Computed values

InAlS3 [C2/m] by r2SCAN+D3(BJ) -> V/N 23.1 Å³/atom
CsVOBrCl3 [P1], -1% biaxial strain in the (100) plane by PBEsol -> V/N 27.8 Å³/atom
Y2S2Te [P-3m1] by PET-OMat-S (machine-learned potential) -> V/N 26.7 Å³/atom
CaAl2As2 [R-3m] by LDA -> V/N 22.3 Å³/atom
ordered TiGe0.25Si1.75 [P4mm] by rev-vdW-DF2 -> V/N 14.5 Å³/atom
ordered Ga0.5Al0.5As0.5Sb0.5 [P3m1] by r2SCAN -> V/N 25.8 Å³/atom
Ti2Pt [I4/mmm] by EAM (force field) -> V/N 16.9 Å³/atom
Ir2Ni [P-3m1], +2% uniaxial strain along [11-20] by MACE-MPA-0 (machine-learned potential) -> V/N 13.6 Å³/atom
AgCuZnAl [P4mm] by SCAN -> V/N 13.9 Å³/atom
In4NP2Sb [P3m1] by HSE06 -> V/N 25.0 Å³/atom
Mg2GaSi [Amm2], -1.5% uniaxial strain along [100] by r2SCAN -> V/N 19.0 Å³/atom
YPdZnGe2 [I-4m2] by MACE-MPA-0 (machine-learned potential) -> V/N 18.3 Å³/atom